| Crystal | Symmetry | System | Functional | Remark | Mean radial displacement of the defect's first coordination shell (positive outward) [angstrom] | Displacement d_max of the most displaced host atom [angstrom] |
|---|---|---|---|---|---|---|
| orthorhombic SnRhAgS4 | Imma, orthorhombic | neutral point defect V_Rh, 28 atoms per supercell | DFT (r2SCAN) | - | 0.140 | 0.157 |
| monoclinic Hg5CdSe2Te4 | Cm, monoclinic | neutral point defect Te_Se (next to 4 Hg), 36 atoms per supercell | DFT (PBEsol) | - | 0.120 | 0.150 |
| cubic PtSnGe | F-43m, cubic | neutral point defect Ge_Sn, 24 atoms per supercell | DFT (r2SCAN) | - | -0.095 | 0.095 |
| cubic Ga4InCuO8 | F-43m, cubic | neutral point defect V_O (next to 1 Cu and 3 Ga), 28 atoms per supercell | DFT (r2SCAN) | - | -0.236 | 0.774 |
| B33 PtHf | Cmcm, orthorhombic | neutral point defect V_Hf, 24 atoms per supercell | DFT (r2SCAN) | - | 0.059 | 0.115 |
| triclinic In2NAs | P1, triclinic | neutral point defect V_N (site 3 of 3), 24 atoms per supercell | DFT (r2SCAN) | - | -0.067 | 0.578 |
| NbMoAg2Al4 | Pmm2 | neutral Mo-on-Al antisite (site 4 of 4), 32-atom cell | DFT (r2SCAN) | - | -0.018 | 0.185 |
| ScGa3Al2N6 | R3 | neutral Al vacancy (site 1 of 2), 48-atom cell | DFT (r2SCAN) | - | 0.220 | 0.368 |
| orthorhombic MgCa2PAs | Cmc21, orthorhombic | neutral point defect As_P, 30 atoms per supercell | DFT (r2SCAN) | - | 0.038 | 0.047 |
| tetragonal ScY12La3 | P4/mmm, tetragonal | neutral point defect Sc_La (site 2 of 2), 32 atoms per supercell | DFT (r2SCAN) | - | -0.064 | 0.116 |
| Cd5SeTe4 | I-4m2 | neutral Se-on-Te antisite (site 2 of 2), 30-atom cell | DFT (r2SCAN) | - | -0.137 | 0.147 |
| Ba2PtSi | R3m | neutral Pt vacancy, 28-atom cell | DFT (r2SCAN) | - | 0.234 | 0.236 |
| Sc3CoZn2 | P4/mmm | neutral Sc-on-Co antisite, 24-atom cell | DFT (r2SCAN) | - | 0.147 | 0.147 |
| tetragonal Ga2CuIr2MnTi2 | P-4m2, tetragonal | neutral point defect Ti_Cu, 32 atoms per supercell | DFT (r2SCAN) | - | 0.006 | 0.092 |
| tetragonal Ga3Cr | P42/mnm, tetragonal | neutral point defect V_Ga (2-fold site), 32 atoms per supercell | DFT (r2SCAN) | doubtful | 0.021 | 0.116 |
| rhombohedral Ga4InNAs4 | R3m, rhombohedral | neutral point defect V_As (site 4 of 4), 40 atoms per supercell | DFT (r2SCAN) | - | -0.084 | 0.133 |